| formula | symmetry | case | theory | remark | result |
|---|---|---|---|---|---|
| 4H polytype of SiC containing 10^18.3 Al dopant atoms/cm³ after 2200 °C growth in a 10^−1 bar hydrogen ambient with anion share 1 followed by annealing at 1200 °C | - | - | Our DFT code (r2SCAN) | hydrogen from H2 or its compound with the anion, whichever gives it the lower chemical potential; in holes, at the solubility limit | log10 of the doping limit per cm³ 20.65 |
| triclinic PbBr₄ | #2 | - | r2SCAN+rVV10 | - | formation energy -0.59 eV per atom |
| orthorhombic BaSrAl₆ | #38 | - | r2SCAN | - | volume 25.1 Å³ per atom |
| Ni6Sn2GeSi | P-6m2 | - | r2SCAN | - | volume 13.6 Å³ per atom |
| (110) cubic Y₄Sn₃ surface | #220 | - | r2SCAN | - | surface energy 1.29 J/m² |
| monoclinic SrSI | #14 | - | rev-vdW-DF2 | - | density 4.46 g/cm³; energy above competing phases 0 meV/atom |
| trigonal Lu₄Pd₃ | #147 | - | r2SCAN | - | volume 22.4 Å³ per atom |
| alpha-NaAlO₂ | - | - | G0W0@r2SCAN | - | least direct gap by G0W0 from r2SCAN 8.52 eV; excess of the least direct gap over the band gap by G0W0 from r2SCAN 0.00 eV |
| trigonal PbSiTeO₆ | #149 | - | r2SCAN+rVV10 | - | mean electron effective mass 0.52 electron masses |
| (101̄2) hexagonal BaCuSb surface | #194 | - | PBE | - | work function 3.13 eV |
| monoclinic Ga₂HfI₆ | #14 | - | HSE06 | - | theoretical least direct gap 2.35 eV |
| Cu/Ir(111) under −1% strain at 150 °C and 10000 Pa | - | - | Our DFT code (PBE) | - | lowest exchange energy with the second layer 0.69 eV; barrier of O + H 1.27 eV; log10 of the cleaning time in seconds 1.23 |
| KAcPb2 | Fm-3m | (110) surface | r2SCAN+rVV10 | - | work function 3.26 eV |
| Pt/Rh(111) under +1% strain at 150 °C and 10000 Pa | - | - | Our DFT code (PBE) | - | lowest exchange energy with the second layer 0.29 eV; barrier of O + H 0.80 eV; barrier of OH + H 0.21 eV; log10 of the cleaning time in seconds -3.34 |
| iridium (111) facet at a temperature of 180 °C and a strain of +1.8% | - | - | VASP (RPBE) | - | d-band centre -2.04 eV; lowest exchange energy with the second layer 0.00 eV; CO adsorption energy -1.66 eV; M-CO stretch of atop CO 512 cm⁻¹; C-O stretch of atop CO 2056 cm⁻¹ |
| TlRhS2 | R-3m | - | r2SCAN | - | formation energy -0.52 eV per atom |
| CaC2-type BaO₂ | - | - | r2SCAN+rVV10 | - | net magnetic moment 0.00 μB per atom |
| SmPdZn | P-62m | - | r2SCAN | 4f moments left out | net magnetic moment 0.00 μB per atom |
| orthorhombic Sr₂ScRh₃ | #71 | - | r2SCAN | - | formation energy -0.38 eV per atom |
| ThNi2Sb2 | P4/nmm | (100) surface | r2SCAN | - | adsorption energy of whole CH4 in r2SCAN -0.25 eV |
| (101̄2) hexagonal HfZrO₂ surface | #174 | - | r2SCAN | - | surface energy 1.66 J/m² |
| In6TeO12 | R-3 | - | r2SCAN | - | density 7.16 g/cm³; energy above competing phases 4 meV/atom; cohesive energy 4.39 eV/atom |
| orthorhombic ZrRhP | #62 | - | PBEsol | - | density 8.33 g/cm³; states at Fermi level 0.10 per eV per atom |
| GdHCl | R-3m | - | r2SCAN+rVV10 | - | formation energy -1.65 eV per atom |